We ran r2SCAN shifted to the HSE06 gap on orthorhombic Al$_4$As$_2$O$_9$ (Pbam, orthorhombic) and found that its refractive index n along [100] at λ = 589 nm is 1.82, its RI at 589 nm (along b) is 1.85 and its n$_c$(589 nm) is 1.85.
When monoclinic NaTl$_2$InBr$_4$ (P2/m, monoclinic) is calculated with r2SCAN+rVV10 shifted to the HSE06 gap, the n (λ = 589 nm, E at 22° to c) is 2.42, the RI at 589 nm (along b) is 2.43 and the refractive index at 589 nm for light polarized at 41° to a is 2.45.
We ran r2SCAN shifted to the HSE06 gap on orthorhombic RbFeTiS$_3$ (Cmcm, orthorhombic) and found that its refractive index n along [100] at λ = 589 nm is 2.54, its RI at 589 nm (along b) is 2.52 and its n$_c$(589 nm) is 1.35.
When Rb3Np3ZrS8 (R-3m) is calculated with r2SCAN+rVV10 shifted to the HSE06 gap, the ordinary index n$_o$ at 589 nm (E ⊥ c) is 2.85 and the n$_c$(589 nm) is 2.22.
When monoclinic GaIrS$_3$ (P2$_1$/m, monoclinic) is calculated with r2SCAN+rVV10 shifted to the HSE06 gap, the n (λ = 589 nm, E at 30° to c) is 2.96, the RI at 589 nm (along b) is 3.20 and the refractive index at 589 nm for light polarized at 38° to a is 3.42.
We ran r2SCAN+rVV10 shifted to the HSE06 gap on triclinic C$_{12}$H$_{12}$F$_{12}$ (P$\bar{1}$, triclinic) and found that its refractive index at 589 nm in a direction 42° from the b axis is 1.50, its index of refraction at 589 nm almost perpendicular to the ab-plane is 1.50 and its refractive index at 589 nm for light polarized at 44° to a is 1.51.
When monoclinic GaAl$_2$Sb$_3$ (Cc, monoclinic) is calculated with r2SCAN+rVV10 shifted to the HSE06 gap, the RI at 589 nm (along b) is 4.05, the refractive index at 589 nm for light polarized at 33° to a is 4.06 and the n (λ = 589 nm, E at 53° to c) is 4.10.
We ran r2SCAN shifted to the HSE06 gap on Bi2Cu2ZrO4Se2 (I4/mmm) and found that its ordinary index n$_o$ at 589 nm (E ⊥ c) is 3.89 and its n$_c$(589 nm) is 3.87.
When hexagonal Pt$_3$TeO$_8$ (P6$_3$mc, hexagonal) is calculated with r2SCAN shifted to the HSE06 gap, the ordinary index n$_o$ at 589 nm (E ⊥ c) is 3.13 and the n$_c$(589 nm) is 2.70.
When tetragonal AgMn$_2$InTe$_4$ (I$\bar{4}$2m, tetragonal) is calculated with r2SCAN+rVV10 shifted to the HSE06 gap, the ordinary index n$_o$ at 589 nm (E ⊥ c) is 3.30 and the n$_c$(589 nm) is 3.32.
When monoclinic C$_6$H$_6$N$_4$O (P2$_1$/c, monoclinic) is calculated with r2SCAN+rVV10 shifted to the HSE06 gap, the n (λ = 589 nm, E at 37° to c) is 1.50, the RI at 589 nm (along b) is 2.08 and the refractive index at 589 nm for light polarized at 38° to a is 2.17.
We ran r2SCAN+rVV10 shifted to the HSE06 gap on orthorhombic TlHgCl$_3$ (Pnma, orthorhombic) and found that its refractive index n along [100] at λ = 589 nm is 2.10, its RI at 589 nm (along b) is 2.12 and its n$_c$(589 nm) is 2.24.